Computed values

At the GGA-PBEsol level, As3 Cu1 Mg4 (space group #187) (4 GPa) shows a change in volume of -10.45 %.

At the r²SCAN level, Hf1 O6 Pb2 Ti1 (space group #123) (8 GPa) shows a change in volume of -3.862 %.

According to r²SCAN, LuLaRu6Si4 (space group P6/mmm) (at 3 GPa) has a change in volume of -1.500 %.

According to GGA-PBE, O6 Pb2 Sb1 Sc1 (space group #123) (2 GPa) has a change in volume of -1.367 %.